Calculated properties

r²SCAN-D4/SMD//B3LYP-D4 with 12 explicit outer waters predicts that the one-electron reduction of aqueous [Cu(C4H4O5)(H2O)5] to [Cu(C4H4O5)(H2O)2]⁻ and 3 H2O (ligand, in any protonation state: L-malate) (remark: the method's mean absolute error on like measurements is 0.30 V) has a standard reduction potential E° versus the standard hydrogen electrode of -0.20 V.
PBE0-D3(BJ)/SMD//B3LYP-D4 with no outer waters and a literature proton hydration energy predicts that the aqueous half-reaction [Ce(C2O4)(H2O)6]²⁺ + H2O + e⁻ ⇌ [Ce(C2O4)(H2O)7]⁺ (ligand, in any protonation state: oxalate) (remark: the same calculation in ωB97M-V/SMD missed its lab check; the method's mean absolute error on like measurements is 0.38 V) has a standard reduction potential E° versus the standard hydrogen electrode of 1.90 V.